First-principles data

Au(111) bonded to ZrO$_{2}$(110) (polar orthorhombic hafnia structure) by r2SCAN+rVV10 with HSE06 band edges -> Φ$_{Bn}$ 2.94 eV; vs experiment: Au on ZrO2: Schottky barrier for electrons = 3.5 eV (ALD film on (100) Si, internal photoemission)
film of Nb(100) on BaSe(100) by r2SCAN+rVV10 with HSE06 band edges (remark: this method failed a lab check: a barrier's change between two metals on one substrate) -> Φ$_{Bn}$ 0.241 eV, Φ$_{Bp}$ 2.43 eV
film of HfN(100) on Cs$_{2}$HgO$_{2}$(001) by r2SCAN+rVV10 with HSE06 band edges (remark: this method failed a lab check: a barrier's change between two metals on one substrate) -> Φ$_{Bn}$ 2.72 eV, Φ$_{Bp}$ 0.685 eV
Pd$_{2}$Si–InP(001) interface by r2SCAN with HSE06 band edges (remark: this method failed a lab check: a barrier's change between two contacts on one III–V crystal; this method failed a lab check: a barrier's change between two nitrides or other such compounds on Si or Ge) -> Φ$_{Bn}$ 0.349 eV, Φ$_{Bp}$ 0.987 eV
film of NiS(10$\bar{1}$1) on BP(100) by r2SCAN+rVV10 with HSE06 band edges (remark: this method failed a lab check: a barrier's change between two metals on one substrate) -> Φ$_{Bn}$ 1.10 eV, Φ$_{Bp}$ 0.855 eV
film of Pb(110) on CaCl$_{2}$(010) by r2SCAN+rVV10 with HSE06 band edges (remark: this method failed a lab check: a barrier's change between two metals on one substrate) -> Φ$_{Bn}$ 2.42 eV, Φ$_{Bp}$ 4.63 eV
film of TiN(100) on Rb$_{2}$HgO$_{2}$(001), coincidence cell 2 by r2SCAN+rVV10 with HSE06 band edges (remark: this method failed a lab check: a barrier's change between two metals on one substrate) -> Φ$_{Bn}$ 0.193 eV, Φ$_{Bp}$ 3.20 eV
film of MnPt(001) on Zn$_{3}$P$_{2}$(001) by r2SCAN+rVV10 with HSE06 band edges (remark: this method failed a lab check: a barrier's change between two metals on one substrate) -> Φ$_{Bn}$ 0.678 eV, Φ$_{Bp}$ 0.493 eV